Computed values

CaLa2S3F2 (R-3m) by r2SCAN → volume per atom 20.6 Å3/atom
wurtzite-kesterite CZSiS by r2SCAN → heat of formation -0.68 eV per atom
KLiWO4 (potassium lithium tungstate) (P63) by HSE06 → calculated band gap 6.18 eV
actinium telluride (AcTe) (Fm-3m), (100) surface by r²SCAN+rVV10 → work function φ 2.60 eV
Nb3WB4 (Amm2) by r2SCAN → calculated band gap 0.00 eV
Si: silicon with 3 As added and 4 Si removed, in charge state +1, structure 1455d5 by r2SCAN → relative energy (starting structure = 0) -0.70 eV
vacancy-ordered double perovskite potassium hexachlorotitanate(IV) (Fm-3m) by an optimally tuned hybrid → calculated band gap 5.06 eV
Cs2Zn5O6 (P-4m2) by r²SCAN+rVV10 → volume per atom 14.9 Å3/atom